DFT results

- MoZn8 (#139): PET-OMat-S (machine-learned potential) formation energy 0.06 eV atom⁻¹
- TlScF6 (#148): DFT (PBEsol) formation energy -2.86 eV atom⁻¹
- ZnCAs2 (#166): LAK formation energy 0.75 eV atom⁻¹
- CrCo3 (#221): LAK formation energy 0.68 eV atom⁻¹
- TiTaWAl (#216): DFT (PBEsol) formation energy -0.17 eV atom⁻¹
- Ru5Rh3 (#38): r2SCAN+SOC formation energy 0.02 eV atom⁻¹
- Sb2Te2SeS (#2): DFT (PBEsol) formation energy -0.12 eV atom⁻¹
- SiC (P63/mmc): DFT (PBEsol) formation energy 0.43 eV atom⁻¹ [experiment: SiC (β, cubic, F-43m): formation enthalpy = -65.3 kJ/mol (298 K)]